Computed values

TaMo2W6 (Imm2) by EAM (force field) → mean atomic volume 16.0 Å³/atom
RuRh3 (I4/mmm), (1 0 0)-oriented surface, 5.7 Å thin film by r2SCAN meta-GGA → surface formation energy 2.80 J m⁻²
Ag5Al (P-62m), (10-10)-oriented surface, 17.1 Å thin film by HSEsol → N(E) within ~0.2 eV of EF 0.242 states/eV per atom
ZrMnP (Pnma), (0 1 0)-oriented surface, 7.2 Å thin film by r2SCAN meta-GGA → computed energy band gap 0.00 eV
La2WO6 (P21/c) by GW (G0W0@HSE06) → computed largest energy gap near the Fermi level 5.423 eV, computed occupied-unoccupied gap 5.423 eV
NbWMoSe6 (Cm) by r2SCAN+D3(BJ)-ATM → N(E) within ~0.2 eV of EF 0.395 states/eV per atom
CuIr2Al4 (P4/mmm) by DFT-LDA → computed energy band gap 0.00 eV
HfNbTi3C5 (I4mm), (1 1 0)-oriented surface, 8.8 Å thin film by r2SCAN+D3(BJ)-ATM+SOC → N(E) within ~0.2 eV of EF 0.212 states/eV per atom